With r2SCAN, we obtain for Y2NiAg3 (Pmm2) a Bader partial charge averaged over Y sites of 1.67 e, a Bader partial charge averaged over Ni sites of -0.86 e and a Bader partial charge averaged over Ag sites of -0.83 e.
Calculations on InMn2Pd4Sb (R-3m) with r2SCAN yield a magnetization M of 1.1 μB per atom.
Calculations on Ag2GeHgS2Te2 (C2) with r²SCAN+rVV10 yield a Bader partial charge averaged over Ag sites of 0.31 e, a Bader partial charge averaged over Hg sites of 0.35 e, a Bader partial charge averaged over Ge sites of 0.93 e, a Bader partial charge averaged over Te sites of -0.20 e and a Bader partial charge averaged over S sites of -0.74 e.
With r²SCAN + spin-orbit coupling, we obtain for BiLiSe2 (R-3m) a hole-band spin splitting of 0.00 meV, an α (VB spin splitting) of 0.00 eV Å, a conduction band spin-splitting energy of 0.00 meV and a SOC-induced spin-splitting parameter α (conduction band) of 0.00 eV Å.
With r²SCAN+rVV10, we obtain for Ba4CuZn (P4/mmm) an interband contribution to ε2 at 3 eV of 5.8 and an interband contribution to ε2 at 5 eV of 3.3.
Calculations on As2K6O23U5 (P2_1/c) with r2SCAN yield a shortest As–O bond length of 1.65 Å, a shortest U–O bond length of 1.82 Å and a shortest K–O bond length of 2.55 Å.
Calculations on CaSr5 (Amm2) with r2SCAN yield a spontaneous magnetization of 0.001 T.
With r²SCAN+rVV10, we obtain for Sn7Te10 (R-3m) a 450 nm reflectance of 52 %, a 550 nm reflectance of 47 %, a 633 nm reflectance of 44 % and a 650 nm reflectance of 45 %.